We ran r2SCAN+rVV10 on SnS2O6F2 (P21/c) and found that its mean Bader atomic volume of tin is 21.8 Å^3, its mean Bader atomic volume of sulfur is 3.6 Å^3, its mean Bader atomic volume of oxygen is 15.7 Å^3 and its mean Bader atomic volume of fluorine is 15.7 Å^3.
When CrCoIr2 (No. 25) is calculated with r²SCAN, the ε′(633 nm) is -5.2 and the imaginary part of the relative permittivity at 633 nm is 44.
When Ba2MgNiIn6 (No. 166) is calculated with r²SCAN, the ε′(633 nm) is -14 and the imaginary part of the relative permittivity at 633 nm is 24.
We ran r²SCAN on VNi9Al2 (No. 123) and found that its average Bader charge of V is 1.17 e, its average Bader charge of Ni is -0.58 e and its average Bader charge of Al is 2.03 e.
When CaTi2S4 (No. 2) is calculated with r²SCAN, the V/N is 20 Å3/atom.
When Ba2PdPt (P21/m) is calculated with r²SCAN, the V/N is 30 Å3/atom.
When Tl2PaI2Cl4 (No. 12) is calculated with r2SCAN+rVV10, the V/N is 36 Å3/atom.
We ran r²SCAN on Sc3S2 (No. 166) and found that its Sc 3d PDOS at EF (states/eV/Sc atom) is 0.77 and its S 3p PDOS at EF (states/eV/S atom) is 0.053.